Simulation summary

Within HSE06, tetragonal (P42/nmc) HfO2 with Pb on 6.25% of the cation sites and compensating vacancies on 3.12% of the O sites (stress-free, one quasi-random Hf30Pb2O62 cell) (remark: not checked against measurements; the tetragonal cell is distorted, and is tetragonal only on average) is found to have a mean optical dielectric constant of 4.49.
tetragonal (P42/nmc) Hf0.5Zr0.5O2 with Mg on 3.12% of the cation sites and compensating vacancies on 1.56% of the O sites (clamped to the polar phase's (001) plane at -2% biaxial strain, in its own lowest orientation, one quasi-random Zr16Hf15MgO63 cell) was studied in r2SCAN+rVV10 (remark: not checked against measurements), where its mean optical dielectric constant equals 4.87.
polar orthorhombic Hf0.5Zr0.5O2 (space group 29) with cation-site Ca at 3.12% and compensating O vacancies on 1.56% of the O sublattice (stress-free, one quasi-random Zr16Hf15CaO63 cell) was studied in r2SCAN+rVV10 (remark: not checked against measurements), where its mean optical dielectric constant equals 4.83.
Within PBEsol, Ce-substituted Pca2₁ ZrO2, 9.38% of cation sites (stress-free, one quasi-random Zr29Ce3O64 cell) (remark: not checked against measurements) is found to have a mean optical dielectric constant of 5.75.
Within PBEsol, Gd,Sc-codoped polar orthorhombic (Pca2_1) HfO2 with Gd on 6.25% and Sc on 6.25% of the cation sites and compensating vacancies on 3.12% of the O sites (stress-free, one quasi-random Hf28Gd2Sc2O62 cell) (remark: not checked against measurements) is found to have a mean optical dielectric constant of 5.04.
monoclinic (P21/c) HfO2 with Sc on 6.25% of the cation sites and Ta on 6.25% of the cation sites (stress-free, one quasi-random Hf28Sc2Ta2O64 cell) was studied in PBEsol (remark: not checked against measurements), where its mean optical dielectric constant equals 5.03.
Pca2₁ HfO2 with Zr on 25% of cation sites, the dopants filling neighbouring cation planes one after another along a (stress-free, Hf24Zr8O64 cell) was studied in LDA (remark: not checked against measurements), where its mean optical dielectric constant equals 5.25.
Within PBEsol, ZrO2 (polar orthorhombic, No. 29) doped with Ba and W on 6.25% and 6.25% of the cation sites respectively (stress-free, one quasi-random Zr28Ba2W2O64 cell) (remark: not checked against measurements) is found to have a mean optical dielectric constant of 5.57.
undoped tetragonal HfO2 (P42/nmc) with charge-uncompensated vacancies on 3.12% of O sites (stress-free, Hf32O62 cell) was studied in r2SCAN+rVV10 (remark: not checked against measurements), where its mean optical dielectric constant equals 5.11.
Within PBEsol, ZrO2 with the monoclinic P21/c structure and 25% cationic substitution by Sn (stress-free, one quasi-random Zr24Sn8O64 cell) (remark: not checked against measurements) is found to have a mean optical dielectric constant of 5.19.
Within r2SCAN, monoclinic (P21/c) ZrO2 with Ge on 3.12% of the cation sites (stress-free, one quasi-random Zr31GeO64 cell) (remark: not checked against measurements) is found to have a mean optical dielectric constant of 4.83.
the tetragonal polymorph of Hf0.5Zr0.5O2 (P42/nmc) with 6.25% of its cation sites taken by Sc and 6.25% by Ta (stress-free, one quasi-random Hf14Zr14Sc2Ta2O64 cell) was studied in r2SCAN+rVV10 (remark: not checked against measurements), where its mean optical dielectric constant equals 4.96.
tetragonal P42/nmc Hf0.5Zr0.5O2 with Y substituting 6.25% of the cation sites and charge-compensating vacancies on 1.56% of the O sites (clamped to the polar phase's (001) plane at -3% biaxial strain, in its own lowest orientation, one quasi-random Hf15Zr15Y2O63 cell) was studied in r2SCAN (remark: not checked against measurements), where its mean optical dielectric constant equals 4.85.
Ge-substituted Pca2₁ Hf0.5Zr0.5O2, 3.12% of cation sites (stress-free, one quasi-random Zr16Hf15GeO64 cell) was studied in r2SCAN (remark: not checked against measurements), where its mean optical dielectric constant equals 4.86.
ZrO2 (polar orthorhombic, No. 29) doped with Ga on 6.25% of cation sites and F on 3.12% of anion sites (stress-free, one quasi-random Zr30Ga2O62F2 cell) was studied in HSE06 (remark: not checked against measurements), where its mean optical dielectric constant equals 4.57.
HfO2 in the tetragonal P42/nmc phase with 6.25% titanium substitution on the cation sublattice (clamped to the polar phase's (111) plane at 0% biaxial strain, in its own lowest orientation, one quasi-random Hf30Ti2O64 cell) was studied in r2SCAN (remark: not checked against measurements; the tetragonal cell is distorted, and is tetragonal only on average), where its mean optical dielectric constant equals 4.76.
Within r2SCAN, Hf0.5Zr0.5O2 with the monoclinic P21/c structure and 18.8% cationic substitution by Si (stress-free, one quasi-random Hf13Zr13Si6O64 cell) (remark: not checked against measurements; the monoclinic phase is strongly distorted) is found to have a mean optical dielectric constant of 4.44.
Within LDA, P42/nmc ZrO2 containing 12.5 cation% Gd, 6.25 cation% Ge and compensating vacancies on 3.12% of O sites (stress-free, one quasi-random Zr26Gd4Ge2O62 cell) (remark: not checked against measurements) is found to have a mean optical dielectric constant of 5.33.
Within HSE06, tetragonal (P42/nmc) Hf0.5Zr0.5O2 with Sn on 6.25% of the cation sites and uncompensated vacancies on 3.12% of the O sites (stress-free, one quasi-random Hf15Zr15Sn2O62 cell) (remark: not checked against measurements; the tetragonal cell is distorted, and is tetragonal only on average) is found to have a mean optical dielectric constant of 4.70.
Within HSE06, tetragonal (P42/nmc) Hf0.25Zr0.75O2 with Ca on 3.12% of the cation sites and compensating vacancies on 1.56% of the O sites (stress-free, one quasi-random Zr24Hf7CaO63 cell) (remark: not checked against measurements) is found to have a mean optical dielectric constant of 4.62.
tetragonal (P42/nmc) HfO2 with La on 12.5% of the cation sites and W on 6.25% of the cation sites (stress-free, one quasi-random Hf26La4W2O64 cell) was studied in r2SCAN (remark: not checked against measurements; the tetragonal cell is distorted, and is tetragonal only on average), where its mean optical dielectric constant equals 4.72.
tetragonal P42/nmc HfO2 with Gd substituting 12.5% of the cation sites and charge-compensating vacancies on 3.12% of the O sites (stress-free, one quasi-random Hf28Gd4O62 cell) was studied in HSE06 (remark: not checked against measurements; the tetragonal cell is distorted, and is tetragonal only on average; the cell is held, and may deform if free), where its mean optical dielectric constant equals 4.35.
tetragonal (P42/nmc) ZrO2 with Al on 12.5% of the cation sites and W on 6.25% of the cation sites (stress-free, one quasi-random Zr26Al4W2O64 cell) was studied in HSE06 (remark: not checked against measurements; the tetragonal cell is distorted, and is tetragonal only on average), where its mean optical dielectric constant equals 4.57.
Within r2SCAN+rVV10, polar orthorhombic ZrO2 (space group 29) with cation-site Ni at 6.25% and compensating O vacancies on 3.12% of the O sublattice (stress-free, one quasi-random Zr30Ni2O62 cell) (remark: not checked against measurements) is found to have a mean optical dielectric constant of 5.00.
Within LDA, polar orthorhombic ZrO2 (space group 29) with cation-site Gd at 12.5% and compensating O vacancies on 3.12% of the O sublattice (stress-free, one quasi-random Zr28Gd4O62 cell) (remark: not checked against measurements; a more distorted form of the stress-free polar phase is lower) is found to have a mean optical dielectric constant of 5.30.
tetragonal P42/nmc ZrO2 with Gd substituting 6.25% of the cation sites and charge-compensating vacancies on 1.56% of the O sites (clamped to the polar phase's (111) plane at 0% biaxial strain, in its own lowest orientation, one quasi-random Zr30Gd2O63 cell) was studied in r2SCAN+rVV10 (remark: not checked against measurements), where its mean optical dielectric constant equals 5.04.
P42/nmc Hf0.5Zr0.5O2 containing 6.25 cation% Al, compensating O vacancies on 1.56% and further uncompensated O vacancies on 1.56% of the O sites (stress-free, one quasi-random Hf15Zr15Al2O62 cell) was studied in PBEsol (remark: not checked against measurements; the cell is held, and may deform if free; the atoms moved further after the cell was relaxed, which leaves some stress), where its mean optical dielectric constant equals 5.48.
La,Gd-codoped polar orthorhombic (Pca2_1) Hf0.5Zr0.5O2 with La on 3.12% and Gd on 3.12% of the cation sites and compensating vacancies on 1.56% of the O sites (stress-free, one quasi-random Hf15Zr15LaGdO63 cell) was studied in r2SCAN (remark: not checked against measurements), where its mean optical dielectric constant equals 4.83.
Within LDA, tetragonal (P42/nmc) HfO2 with Y on 12.5% of the cation sites and Ta on 12.5% of the cation sites (stress-free, one quasi-random Hf24Y4Ta4O64 cell) (remark: not checked against measurements; the tetragonal cell is distorted, and is tetragonal only on average) is found to have a mean optical dielectric constant of 5.22.
Within HSE06, polar orthorhombic (Pca21) ZrO2 with Ba on 6.25% of the cation sites and compensating vacancies on 3.12% of the O sites (stress-free, one quasi-random Zr30Ba2O62 cell) (remark: not checked against measurements) is found to have a mean optical dielectric constant of 4.61.
the tetragonal polymorph of ZrO2 (P42/nmc) with 6.25% of its cation sites taken by La and 6.25% by Ta (clamped to the polar phase's (001) plane at -2% biaxial strain, in its own lowest orientation, one quasi-random Zr28La2Ta2O64 cell) was studied in r2SCAN (remark: not checked against measurements), where its mean optical dielectric constant equals 5.06.
Within HSE06, monoclinic (P21/c) HfO2 with Y on 12.5% of the cation sites and F on 6.25% of the anion sites (stress-free, one quasi-random Hf28Y4O60F4 cell) (remark: not checked against measurements) is found to have a mean optical dielectric constant of 4.08.